DFT results

| compound | symmetry | case | method | 50% quantile of the κ_L-weighted phonon frequency distribution for a 100 nm grain size [cm⁻¹] | 90% quantile of the κ_L-weighted phonon frequency distribution for a 100 nm grain size [cm⁻¹] |
|---|---|---|---|---|---|
| rutile-type vanadium(II) fluoride | - | at 600 K | r2SCAN+U | 113 | 243 |
| Ga7Te10 | R32 | at 300 K | r2SCAN+rVV10 | 24 | 69 |
| GdVO4 | I41/a | at 600 K | DFT-r2SCAN | 80 | 355 |
| Li2Sn(OH)6·2H2O | P21/c | at 300 K | r2SCAN+rVV10 | 68 | 197 |
| FMnO | Imma | at 600 K | r2SCAN+U | 106 | 416 |
| AlVO4 | Cmcm | at 300 K | DFT-r2SCAN | 150 | 344 |
| keutschite (AgAsCu2S4) | - | at 300 K | DFT-r2SCAN | 44 | 107 |
| beryllium aluminum oxide (BeAl2O4) | Pnma | at 600 K | DFT-r2SCAN | 196 | 461 |